Computed values

| Compound | Case | Theory | Remark | Shortest bond from adsorbate Ge to surface Cu [Å] |
|---|---|---|---|---|
| GeF₄ on clean Cu(111) | associative (non-dissociative) adsorption at 1.14 nm⁻² | rev-vdW-DF2 | at best metastable, as a reacted form is lower in r2SCAN+rVV10 | 2.35 |